formula  case  functional  remark  lower bound on the orders of magnitude by which uptake is faster on Ru(0001) than on SiOCH at 150 °C  lower bound on the orders of magnitude by which uptake is faster on Ru(0001) than on SiOCH at 250 °C  orders of magnitude by which uptake on Ru(0001) is faster than on SiOCH at 150 °C, upper limit  orders of magnitude by which uptake on Ru(0001) is faster than on SiOCH at 250 °C, upper limit
bare Ru(0001) versus methylated amorphous SiO2 (a model of SiOCH), with 2.8 Si-CH3 and 1.4 OH per nm²  initial uptake of tricarbonyl(1,3-cyclohexadiene)ruthenium after the inhibitor butylphosphonic acid (100 Pa; a layer with a one-molecule gap in each cell wherever it stays, which leaves SiOCH with none), precursor at 10 Pa  transition-state theory on r2SCAN+rVV10 (no better than guessing on published processes)  this method missed its lab check on sticking probabilities; first steps on ideal surfaces, not a film's selectivity; one patch of a glass that a learned potential made; the limits are for a further step that takes 1 s or no time; the slab may have a lower form; this approach missed its lab check on selectivity; uptake on Ru(0001) is rough  -13.7  -11.4  -12.7  -9.3